When the Ru/o-Hf0.5Zr0.5O2/Ru stack in short circuit ((111)-oriented Pca2_1 film, (0001)-oriented metal) (6 cation planes thick, ordered alloy, hcp Ru strained to fit the film, abrupt single-domain model, polarization counted from cubic fluorite, with W in place of all the outermost cations and 1 O added for each outermost cation at its top interface, polarized away from the top interface) is calculated with LDA on r²SCAN+rVV10 geometries (remark: not checked against measurements; the film became distorted at an interface), the change in electron barrier height at the top interface relative to the stoichiometric interface is -0.03 eV.
We ran PBEsol on r²SCAN+rVV10 geometries on a shorted capacitor of polar (Pca21) Hf0.5Zr0.5O2 (001) between Mo(110) electrodes (8 cation planes thick, ordered alloy, bcc Mo strained to fit the film, abrupt single-domain model, polarization counted from cubic fluorite, with 1/2 O removed and 1/2 N added for each outermost cation at its top interface, polarized toward the top interface) (remark: not checked against measurements) and found that its change in electron barrier height at the top interface relative to the stoichiometric interface is -0.03 eV.